C₅₂H₃₂N₆ (P-1, No. 2) (at 1 GPa) was studied in PBEsol+D3(BJ), where its calculated energy gap equals 1.33 eV. Within r2SCAN, Rb₂TeCl₄Br₂ (I4/mmm, No. 139) (uniaxial [110] strain of -1.6%) is found to have an average electron effective mass of 0.53 m0. ZrPt2Ni (I4/mmm) was studied in r2SCAN, where its atomic volume equals 15.3 A^3/atom. MoCu₅ (P-62m, No. 189) was studied in MACE-MPA-0 (machine-learned potential), where its E_f equals 0.25 eV atom⁻¹. Experimentally, unstrained MgSe (zinc blende, F-43m) has a band gap of 4.05 eV (300 K). Within HSE06, zinc-blende MgSe (F-43m) (+3.38% shear strain between [001] and [110]) is found to have a calculated Eg^dir of 3.487 eV, a hole effective mass mh* harmonically averaged over directions of 0.561 m0, an energy relative to the unstrained structure of 2.397 meV/atom and a shear stress of 0.862 GPa. AlAsO₄ (C222₁, No. 20) was studied in r2SCAN, where its hole effective mass mh* harmonically averaged over directions equals 2.684 m0, its Voigt–Reuss–Hill shear modulus equals 24.98 GPa, its modulus of elasticity (Hill average) equals 47.80 GPa, its Hill-averaged Poisson ratio equals -0.043 and its polycrystalline longitudinal sound velocity equals 3.982 km/s. Within HSE06, TiNiAl₆ (C2, No. 5) (uniaxial [100] strain of -0.8%) is found to have a DOS near EF (about ±0.4 eV) of 0.292 states/eV per atom, an energy relative to the unstrained structure of 0.468 meV/atom and a tension-positive uniaxial stress of -1.311 GPa. PtSTe (F-43m) was studied in r2SCAN, where its atomic volume equals 25.2 A^3/atom. Within HSE06, LiBaTeF (P4/nmm, No. 129) is found to have an atomic volume of 24.7 A^3/atom. CuCoP₂O₇ (C2, No. 5) (at 16 GPa) was studied in PBEsol (remark: doubtful: the run may have ended in a false, metastable or unconverged electronic or spin state), where its maximum local spin moment equals 2.684 μB. Pt₃Te₂ (R32, No. 155) was studied in WC, where its atomic volume equals 21.1 A^3/atom. In the lab, unstrained InS (β, orthorhombic, Pnnm) shows a band gap of 2.07 eV (indirect). InS (Pnnm) (+1.5% uniaxial strain along [001]) was studied in HSE06, where its calculated energy gap equals 2.53 eV.